We ran harmonic transition-state theory on rev-vdW-DF2 on the reaction Al(CH3CH(CH2)CH3)(CH2CHCH2)* → Al(CH3CH(CH2)CH3)* + CH2CHCH2* on Al/Ni-terminated NiAl(110) (remark: this method missed its lab check on barriers; no saddle was found on the path) and found that its log10(k1/s⁻¹), forward step, T = 200 °C is 9.8, its log10(k1/s⁻¹), forward step, T = 300 °C is 10.3, its log10(k1/s⁻¹), forward step, T = 400 °C is 10.8 and its log10 kb (s⁻¹ per site, unit coverages) at 300 °C is 11.0.

We ran harmonic transition-state theory on rev-vdW-DF2 on SiH2SiH2* decomposition to 2 SiH2* over silicon-terminated TiSi(210) (axis convention b < c < a) (remark: this method missed its lab check on barriers; the saddle has no imaginary mode on a rigid slab) and found that its log10(k1/s⁻¹), forward step, T = 200 °C is 4.9, its log10(k1/s⁻¹), forward step, T = 300 °C is 6.3, its log10(k1/s⁻¹), forward step, T = 400 °C is 7.4 and its log10 kb (s⁻¹ per site, unit coverages) at 300 °C is 9.4.

We ran harmonic transition-state theory on RPBE//rev-vdW-DF2 on the reaction of adsorbed TaNI4 with adsorbed H to form adsorbed TaNI3 and HI on the N-terminated (10-11) surface of ε-TaN (remark: only an estimate, as no saddle converged) and found that its log10(kf/s⁻¹) at 200 °C, per site at unit coverages is -10.4, its log10(kf/s⁻¹) at 300 °C, per site at unit coverages is -6.1, its log10(kf/s⁻¹) at 400 °C, per site at unit coverages is -3.2 and its log10 kb (s⁻¹ per site, unit coverages) at 300 °C is 4.4.

We ran harmonic transition-state theory on r2SCAN+rVV10//rev-vdW-DF2 on the reaction CH2CH* → CH2* + CH* on Mo(321) (remark: the same calculation in rev-vdW-DF2 missed its lab check on barriers; the barrier may be too low, as DFT didn't follow the whole path) and found that its log10(k1/s⁻¹), forward step, T = 200 °C is 4.9, its log10(k1/s⁻¹), forward step, T = 300 °C is 6.5, its log10(k1/s⁻¹), forward step, T = 400 °C is 7.6 and its log10 kb (s⁻¹ per site, unit coverages) at 300 °C is 3.3.

When SiF4* → SiF3* + F* on the Si-terminated NbSi2(10-12) surface is calculated with harmonic transition-state theory on rev-vdW-DF2 (remark: this method missed its lab check on barriers), the log10(k1/s⁻¹), forward step, T = 200 °C is 4.9, the log10(k1/s⁻¹), forward step, T = 300 °C is 6.1, the log10(k1/s⁻¹), forward step, T = 400 °C is 6.9, the log10 kb (s⁻¹ per site, unit coverages) at 300 °C is 3.8 and the log10 of the probability of reaction per surface impingement from the gas at 300 °C is -7.1.

When SiHCH3(a) → CH3(a) + SiH(a) on the ruthenium (0001) surface is calculated with harmonic transition-state theory on rev-vdW-DF2 (remark: this method missed its lab check on barriers; a bond is so stretched that an adsorbate may be little more than its pieces; the barrier may be far too high, as the path may not begin at the reactant's lowest pose), the log10(k1/s⁻¹), forward step, T = 200 °C is 0.8, the log10(k1/s⁻¹), forward step, T = 300 °C is 2.8 and the log10(k1/s⁻¹), forward step, T = 400 °C is 4.2.

We ran harmonic transition-state theory on optB88-vdW//rev-vdW-DF2 on the CH3CH2CH_ads → CH3CH2C_ads + H_ads step on the Ru/Si-terminated surface of CsCl-type RuSi(110) (remark: the same calculation in rev-vdW-DF2 missed its lab check on barriers) and found that its log10(k1/s⁻¹), forward step, T = 200 °C is 11.4, its log10(k1/s⁻¹), forward step, T = 300 °C is 11.7, its log10(k1/s⁻¹), forward step, T = 400 °C is 11.9 and its log10 kb (s⁻¹ per site, unit coverages) at 300 °C is 9.4.

When the step in which adsorbed MoO2Cl2 and adsorbed SiH3 react to give adsorbed MoO2Cl and adsorbed SiH3Cl on Si-terminated Mo3Si(110) is calculated with harmonic transition-state theory on r2SCAN+rVV10//rev-vdW-DF2 (remark: the same calculation in rev-vdW-DF2 missed its lab check on barriers), the log10(kf/s⁻¹) at 200 °C, per site at unit coverages is 2.5, the log10(kf/s⁻¹) at 300 °C, per site at unit coverages is 4.3, the log10(kf/s⁻¹) at 400 °C, per site at unit coverages is 5.6 and the log10 kb (s⁻¹ per site, unit coverages) at 300 °C is 2.1.

We ran harmonic transition-state theory on optB88-vdW//rev-vdW-DF2 on dissociation of adsorbed H2O2 into 2 adsorbed OH on Rh(111) (remark: the same calculation in rev-vdW-DF2 missed its lab check on barriers; the saddle is mainly another motion than the bond's breaking) and found that its log10(k1/s⁻¹), forward step, T = 200 °C is 12.0, its log10(k1/s⁻¹), forward step, T = 300 °C is 12.1, its log10(k1/s⁻¹), forward step, T = 400 °C is 12.1, its log10 kb (s⁻¹ per site, unit coverages) at 300 °C is -11.9 and its log10 of the probability of reaction per surface impingement from the gas at 300 °C is 0.0.

When the elementary step *Ti(NH2)I4 → *Ti(HI)(NH)I3 on the N/Ti-terminated (100) surface of TiN is calculated with harmonic transition-state theory on r2SCAN+rVV10//rev-vdW-DF2 (remark: the same calculation in rev-vdW-DF2 missed its lab check on barriers; further bonds break past the saddle), the log10(k1/s⁻¹), forward step, T = 200 °C is 0.9, the log10(k1/s⁻¹), forward step, T = 300 °C is 3.0, the log10(k1/s⁻¹), forward step, T = 400 °C is 4.5 and the log10 kr (s⁻¹) for the reverse reaction at 300 °C is 10.5.

We ran harmonic transition-state theory on optB88-vdW//rev-vdW-DF2 on the cleavage of adsorbed SiCl2 into adsorbed SiCl and one Cl adatom on the Si-terminated (021) face of TiSi2 in the C49 structure (lattice constants ordered a < c < b) (remark: the same calculation in rev-vdW-DF2 missed its lab check on barriers) and found that its log10(k1/s⁻¹), forward step, T = 200 °C is 7.7, its log10(k1/s⁻¹), forward step, T = 300 °C is 8.5, its log10(k1/s⁻¹), forward step, T = 400 °C is 9.1, its log10 kb (s⁻¹ per site, unit coverages) at 300 °C is 3.3 and its log10 of the probability of reaction per surface impingement from the gas at 300 °C is 0.0.

We ran harmonic transition-state theory on optB88-vdW//rev-vdW-DF2 on the reaction CHOH* → COH* + H* on Al/Rh-terminated RhAl(110) (remark: the same calculation in rev-vdW-DF2 missed its lab check on barriers) and found that its log10(k1/s⁻¹), forward step, T = 200 °C is 5.9, its log10(k1/s⁻¹), forward step, T = 300 °C is 7.1, its log10(k1/s⁻¹), forward step, T = 400 °C is 8.0 and its log10 kb (s⁻¹ per site, unit coverages) at 300 °C is 4.9.

We ran harmonic transition-state theory on rev-vdW-DF2 on the reaction Cu(hfac)2* → Cu(hfac)* + hfac* on Al-terminated θ-CuAl2(001) precovered with 3.8 C2H5 per nm² (1.83 nm² cell, hfac: hexafluoroacetylacetonate) (remark: this method missed its lab check on clean surfaces' barriers; the surface itself rearranges; may be too fast, as any rise to the separated fragments isn't counted; further bonds break past the saddle) and found that its log10(k1/s⁻¹), forward step, T = 200 °C is 8.4, its log10(k1/s⁻¹), forward step, T = 300 °C is 8.9, its log10(k1/s⁻¹), forward step, T = 400 °C is 9.3 and its log₁₀ of the reaction probability per gas-surface collision at 300 °C, without blocking by the layer is 0.0.

We ran harmonic transition-state theory on r2SCAN+rVV10//rev-vdW-DF2 on CH3F* → CH3* + F* on the Al-terminated Al3Ta(110) surface (remark: the same calculation in rev-vdW-DF2 missed its lab check on barriers) and found that its log10(k1/s⁻¹), forward step, T = 200 °C is 8.1, its log10(k1/s⁻¹), forward step, T = 300 °C is 8.9, its log10(k1/s⁻¹), forward step, T = 400 °C is 9.6, its log10 kb (s⁻¹ per site, unit coverages) at 300 °C is -10.8 and its log10 of the probability of reaction per surface impingement from the gas at 300 °C is -3.1.

When the reaction Ti(CH3CH(CH3)O)* + H* → Ti* + CH3CH(CH3)OH* on Al-terminated γ-TiAl(110) is calculated with harmonic transition-state theory on RPBE//rev-vdW-DF2 (remark: the saddle is only one stage's, and another may be higher; DFT didn't follow the whole path), the log10(kf/s⁻¹) at 200 °C, per site at unit coverages is -7.6, the log10(kf/s⁻¹) at 300 °C, per site at unit coverages is -3.9, the log10(kf/s⁻¹) at 400 °C, per site at unit coverages is -1.3 and the log10 kb (s⁻¹ per site, unit coverages) at 300 °C is 10.6.

When the reaction SiFI3* → SiI3* + F* on Si-terminated PtSi(011) (axes b < a < c) is calculated with harmonic transition-state theory on rev-vdW-DF2 (remark: this method missed its lab check on barriers; a pose with a barely broken bond is lower; the path may rise further; only an estimate, as no saddle converged; further bonds break past the saddle), the log10(k1/s⁻¹), forward step, T = 200 °C is 11.4, the log10(k1/s⁻¹), forward step, T = 300 °C is 11.6, the log10(k1/s⁻¹), forward step, T = 400 °C is 11.8 and the log10 kb (s⁻¹ per site, unit coverages) at 300 °C is -1.5.

When the decomposition of surface-bound OCHNCHO to surface-bound CHNCHO and oxygen adatom on Cu(111) is calculated with harmonic transition-state theory on optB88-vdW//rev-vdW-DF2 (remark: the same calculation in rev-vdW-DF2 missed its lab check on barriers), the log10(k1/s⁻¹), forward step, T = 200 °C is -10.7, the log10(k1/s⁻¹), forward step, T = 300 °C is -6.5, the log10(k1/s⁻¹), forward step, T = 400 °C is -3.6 and the log10 kb (s⁻¹ per site, unit coverages) at 300 °C is 9.8.

We ran harmonic transition-state theory on rev-vdW-DF2 on the reaction IrCp(CO)2* + O* → Ir(CO)2* + cyclo[CH(O)CHCHCHCH]* on Ir(211) (remark: this method missed its lab check on barriers; a pose with a barely broken bond is lower; a much lower path may exist; only an estimate, as no saddle converged) and found that its log10(kf/s⁻¹) at 200 °C, per site at unit coverages is -13.6, its log10(kf/s⁻¹) at 300 °C, per site at unit coverages is -9.0 and its log10(kf/s⁻¹) at 400 °C, per site at unit coverages is -5.7.

When the elementary step Mo(NH)Cl* → MoNCl* + H* on β-Mo2N(001) (Mo/N termination) is calculated with harmonic transition-state theory on RPBE//rev-vdW-DF2, the log10(k1/s⁻¹), forward step, T = 200 °C is 3.0, the log10(k1/s⁻¹), forward step, T = 300 °C is 4.8, the log10(k1/s⁻¹), forward step, T = 400 °C is 6.0 and the log10 kb (s⁻¹ per site, unit coverages) at 300 °C is 3.9.

When splitting of chemisorbed NH2 into adsorbed NH and a hydrogen adatom on Si-terminated WSi2(112) with the tetragonal structure is calculated with harmonic transition-state theory on rev-vdW-DF2 (remark: this method missed its lab check on barriers; the surface itself rearranges), the log10(k1/s⁻¹), forward step, T = 200 °C is -4.2, the log10(k1/s⁻¹), forward step, T = 300 °C is -1.4, the log10(k1/s⁻¹), forward step, T = 400 °C is 0.6 and the log10 kb (s⁻¹ per site, unit coverages) at 300 °C is -1.6.

When the decomposition of adsorbed Al(acac)Cl to adsorbed Al(acac) and an adsorbed chlorine atom on the Al/Co-terminated (110) surface of CoAl (acac: acetylacetonate) is calculated with harmonic transition-state theory on RPBE//rev-vdW-DF2 (remark: the program warned about an electronic state), the log10(k1/s⁻¹), forward step, T = 200 °C is 13.0, the log10(k1/s⁻¹), forward step, T = 300 °C is 13.1 and the log10(k1/s⁻¹), forward step, T = 400 °C is 13.1.

When HCO* → CO* + H* on the Al-terminated RuAl(100) surface is calculated with harmonic transition-state theory on optB88-vdW//rev-vdW-DF2 (remark: the same calculation in rev-vdW-DF2 missed its lab check on barriers), the log10(k1/s⁻¹), forward step, T = 200 °C is 7.2, the log10(k1/s⁻¹), forward step, T = 300 °C is 8.5, the log10(k1/s⁻¹), forward step, T = 400 °C is 9.4 and the log10 kb (s⁻¹ per site, unit coverages) at 300 °C is 10.3.

We ran harmonic transition-state theory on rev-vdW-DF2 on CH3N(CH2)CHCHN(CH2)CH3(ads) → CH3N(CH2)CHCN(CH2)CH3(ads) + H(ads) on Ni-terminated δ-Ni2Si(100) (axes b < a < c) (remark: this method missed its lab check on barriers) and found that its log10(k1/s⁻¹), forward step, T = 200 °C is 1.3, its log10(k1/s⁻¹), forward step, T = 300 °C is 3.5, its log10(k1/s⁻¹), forward step, T = 400 °C is 5.0 and its log10 kb (s⁻¹ per site, unit coverages) at 300 °C is 9.5.

We ran harmonic transition-state theory on RPBE//rev-vdW-DF2 on Ni(CH3C(O)CHC(CH2)O)(acac)* → Ni(acac)* + CH3C(O)CHC(CH2)O* on the Ni(111) surface (acac: acetylacetonate) and found that its log10(k1/s⁻¹), forward step, T = 200 °C is 6.8, its log10(k1/s⁻¹), forward step, T = 300 °C is 8.0, its log10(k1/s⁻¹), forward step, T = 400 °C is 8.8 and its log10 kb (s⁻¹ per site, unit coverages) at 300 °C is 1.9.

When SiI3CH2CHCH2* → SiI2CH2CHCH2* + I* on the Si-terminated CoSi2(111) surface is calculated with harmonic transition-state theory on RPBE//rev-vdW-DF2 (remark: the reactant is unbound in this method, so this means little), the log10(k1/s⁻¹), forward step, T = 200 °C is 3.4, the log10(k1/s⁻¹), forward step, T = 300 °C is 5.0 and the log10(k1/s⁻¹), forward step, T = 400 °C is 6.2.

We ran harmonic transition-state theory on rev-vdW-DF2 on the reaction SiH2I2* → SiH2I* + I* on Si-terminated tetragonal MoSi2(112) precovered with 12.1 O per nm² (1.24 nm² cell) (remark: this method missed its lab check on clean surfaces' barriers; the surface itself rearranges; the layer has a lower arrangement that the search missed; the barrier may be too high, as the path starts above the reactants' lowest state; the layer rearranges into a higher form than its reference, and a lower one may exist; may include a further rebuilding of the surface) and found that its log10(k1/s⁻¹), forward step, T = 200 °C is -24.8, its log10(k1/s⁻¹), forward step, T = 300 °C is -18.3, its log10(k1/s⁻¹), forward step, T = 400 °C is -13.7 and its log10 kb (s⁻¹ per site, unit coverages) at 300 °C is -20.1.